{"formula": "zincblende GaN with 25% Yb cation substitution", "case": "stress-free, one quasi-random Ga36Yb12N48 cell", "xc": "r2SCAN+rVV10", "remark": "not checked against measurements", "a-axis lattice constant [angstrom]": 4.650}
{"formula": "aqueous-phase hydrolysis of the Si-N linkage by H3O⁺ in the Si(CH3)(OH)2-NHSiH3 cluster representing SiCN", "case": "3 further explicit waters, etchant at 1 mol/L, associative path", "xc": "ωB97M-V/SMD//B3LYP-D4", "remark": "this method missed its lab check; ωB97M-V's Si-N barriers are far below those from measured etch rates", "gas-phase electronic component of the free-energy barrier at 25 °C [kJ/mol]": -84.5, "solvation part of ΔG_act (continuum model, T = 25 °C) [kJ/mol]": 47.3, "ΔZPE‡ at 25 °C [kJ/mol]": 14.4, "thermal enthalpy term in the activation free energy at 25 °C [kJ/mol]": -7.6, "entropic component of the activation free energy (−TΔS, 25 °C) [kJ/mol]": 71.1}
{"formula": "SiH2F2* → SiH2F* + F* on Rh(111)", "xc": "rev-vdW-DF2", "remark": "this method missed its lab check; it probably has a faster way to split; only an estimate, as no saddle converged; a reactant or product has no intact minimum", "ETS relative to the gas-phase reactant [eV]": -0.17}
{"formula": "MoCl3 adsorbed on Mo/N-terminated β-Mo2N(001)", "xc": "rev-vdW-DF2", "remark": "this method missed its lab check; some starts fell apart, so it may be short-lived", "energy of adsorption (negative = exothermic) [eV]": -5.31, "formation energy E_f with respect to solid molybdenum and gaseous HCl and H2 [eV]": -4.22}
{"formula": "gas-phase abstraction Rh(C2H4)2(acac) + CH3 → Rh(CH3C(O)CHC(CH2)O)(C2H4)2 + CH4", "case": "acac: acetylacetonate", "xc": "transition-state theory with Eckart tunneling on r2SCAN-D4//ωB97X-D3(BJ)", "remark": "not checked against measurements", "log₁₀ of the second-order rate constant (cm³ molecule⁻¹ s⁻¹) in the infinite-pressure limit at 100 °C": -15.1, "log₁₀ of the second-order rate constant (cm³ molecule⁻¹ s⁻¹) in the infinite-pressure limit at 200 °C": -14.7, "log₁₀ of the second-order rate constant (cm³ molecule⁻¹ s⁻¹) in the infinite-pressure limit at 300 °C": -14.3, "log₁₀ of the second-order rate constant (cm³ molecule⁻¹ s⁻¹) in the infinite-pressure limit at 400 °C": -14.0}
{"formula": "substitutional La_Al in the a-Al2O3-based stack between TiN(001) electrodes, O excess 5.2 nm⁻²", "case": "3.6 Å from the electrode's outer plane at interface 1, in the amorphous Al2O3, at a site bonded to 1 N + 5 O, 8.6×10¹³ per cm²", "xc": "DFT (PBEsol)", "remark": "one site in one model; the defect moves or rebonds away from this site; includes a wider rearrangement of the stack; only its sign was checked against measurements", "electron injection barrier shift (positive = EWF increase) [eV]": -0.88}
{"formula": "Zr at the bcc Mo Σ11 (332)[1-10] symmetric tilt boundary", "case": "one solute atom per 0.93 nm²", "xc": "r2SCAN meta-GGA", "remark": "only its sign was checked against measurements", "solute-induced change in the work of separation per solute atom in the Rice-Wang model, lowest-energy site on either fracture surface (negative = embrittling) [eV]": -0.42, "change in work of separation per area, solute in the most favourable surface site on either side of the fracture [J/m^2]": -0.07}
{"formula": "a free-standing (112) film of 8 cation layers cut from tetragonal (P42/nmc) HfO2", "case": "indexed on a 3.6 × 3.6 × 5.2 Å cell, with 3 × (O replaced by 2 F) on each face per 36 Å² cell", "xc": "r2SCAN+rVV10", "remark": "not checked against measurements; the film left that phase as it relaxed, and what it became depends on the search", "average bond length in cation layer 1 from the surface (averaged over both surfaces) [angstrom]": 2.043, "average bond length in cation layer 2 from the surface (averaged over both surfaces) [angstrom]": 2.119, "average bond length in cation layer 3 from the surface (averaged over both surfaces) [angstrom]": 2.143, "average bond length in cation layer 4 from the surface (averaged over both surfaces) [angstrom]": 2.102}